Compound & Space group & measured & Functional & Remark & Result \\
\hline
lead sulfide & #225 & band gap 0.41 eV (direct) & dielectric-dependent hybrid r2SCAN & - & calculated Eg (with SOC) 0.53 eV \\
Pm-3m HoMg(110) on F-43m ScNiBi(110) & - & - & r2SCAN+rVV10 & - & closest atomic contact across the interface 2.64 Å; potential step due to the interface dipole -0.08 eV \\
ZrSi on BP(110) & - & - & r2SCAN & - & interfacial energy per unit area (γ_int) 1.38 J m-2 \\
P63/mmc Tl(0001) on Pnma LaGaO3(110) & - & - & r2SCAN+rVV10 with HSE06 band edges & this method failed a lab check: a barrier's change between two metals on one substrate & n-type Schottky barrier height 1.47 eV; p-type Schottky barrier height 4.03 eV \\